Simulation summary

At the HSE06 ΔSCF on r2SCAN+rVV10 geometries level, a C atom (bonded to H and 2 C; one of 3 alike) of intact adsorbed pyridine on a-HfO2 (6.7 OH/nm²) (coverage 0.84 per nm²) (remark: not checked against measurements; one small patch, and a learned potential made the glass) shows a core-level C 1s binding-energy shift (relative to C bonded to H and 2 C in gaseous pyridine, 1.39 and 1.39 Å from its heavy neighbours) of -0.70 eV.
At the PBEsol ΔSCF on r2SCAN+rVV10 geometries level, a C atom (bonded to H and 2 C, and to Ru of the surface; one of 4 alike) of intact adsorbed aniline on clean (110) surface of RuAl (coverage 1.00 per nm²) (remark: not checked against measurements) shows a C 1s binding energy shift vs. gaseous aniline (reference C bonded to H and 2 C, bond lengths to non-H atoms 1.39 and 1.39 Å) after adding the work function of the surface without the adsorbate of -0.97 eV.
At the r2SCAN ΔSCF on r2SCAN+rVV10 geometries level, a C atom (bonded to 3 H and C; one of 3 alike) of intact adsorbed GaEt3 on clean NiSi(010) (Pnma setting, b the shortest axis) (coverage 0.89 per nm²) (remark: not checked against measurements; the thin slab distorts; the surface is metastable, as it has a lower form; partly dissociated, with a bond stretched by over 18%; at best metastable, as a reacted form is lower) shows a C 1s binding energy shift relative to C bonded to 3 H and C in gas-phase triethylgallium, after adding the work function of the adsorbate-free surface of -1.48 eV, an initial-state part of the C 1s shift (relative to C bonded to 3 H and C in gaseous GaEt3, after adding the adsorbate-free surface's work function) of 0.60 eV and a final-state (screening) part of the C 1s shift (relative to C bonded to 3 H and C in gaseous GaEt3, after adding the adsorbate-free surface's work function) of -2.08 eV.
According to RPBE ΔSCF on r2SCAN+rVV10 geometries, a C atom (in C4H4S; bonded to H and 2 C, and to Mo of the surface; C-C 1.43 to 1.44 Å, C-surface Mo 2.25 Å) of reacted thiophene (rearranged) on bare Mo(110) (coverage 0.89 per nm²) (remark: not checked against measurements; other products may be lower) has a core-level C 1s binding-energy shift (relative to C bonded to H and 2 C in gaseous thiophene, after adding the adsorbate-free surface's work function) of -1.64 eV.
According to r2SCAN ΔSCF on r2SCAN+rVV10 geometries, a C atom (in C2H6In; bonded to 3 H and In; one of 2 alike) of reacted InMe3 (split into C2H6In (on Al) and CH3 (on Al)) on bare Al(111) (coverage 0.91 per nm²) (remark: not checked against measurements; other products may be lower) has an EB(C 1s) + Φ(adsorbate-free surface) − EB(C 1s, C bonded to 3 H and In in gas-phase InMe3) of -1.95 eV, an initial-state part of the C 1s shift (relative to C bonded to 3 H and In in gaseous InMe3, after adding the adsorbate-free surface's work function) of 0.31 eV and a final-state (screening) part of the C 1s shift (relative to C bonded to 3 H and In in gaseous InMe3, after adding the adsorbate-free surface's work function) of -2.26 eV.
According to PBEsol ΔSCF on r2SCAN+rVV10 geometries, a C atom (in CH3; bonded to 3 H, and to Ga of the surface) of reacted InMe3 (split into C2H6In (on As) and CH3 (on Ga)) on clean (110) surface of GaAs (coverage 0.74 per nm²) (remark: not checked against measurements; other products may be lower) has a C 1s core-level shift relative to C bonded to 3 H and In in gas-phase InMe3 of -1.38 eV.
At the r2SCAN ΔSCF on r2SCAN+rVV10 geometries level, a C atom (bonded to H and 2 C, and to Si of the surface) of intact adsorbed MgCp2 on (111)-oriented CoSi2 with a bare surface ending in the atomic planes Si, Co, Si (coverage 0.91 per nm²) (remark: not checked against measurements; partly dissociated, with a bond stretched by over 18%) shows a core-level C 1s binding-energy shift (relative to C bonded to H, 2 C and Mg in gaseous MgCp2, after adding the adsorbate-free surface's work function) of -0.33 eV, an initial-state part of the C 1s shift (relative to C bonded to H, 2 C and Mg in gaseous MgCp2, after adding the adsorbate-free surface's work function) of 2.03 eV and a final-state (screening) part of the C 1s shift (relative to C bonded to H, 2 C and Mg in gaseous MgCp2, after adding the adsorbate-free surface's work function) of -2.36 eV.
At the r2SCAN ΔSCF level, C(i) in wurtzite aluminium nitride (#186) (charge +4, atom: C with 3 N at 1.38 Å and 3 Al at 2.20 Å, part of the defect) (remark: such values missed their lab check; less sure, as charge may have moved towards the hole) shows a C 1s core-level shift with respect to C_N in the -1 charge state of 11.05 eV and a core-hole screening contribution to the C 1s binding-energy shift with respect to substitutional C_N with charge -1 of 0.18 eV.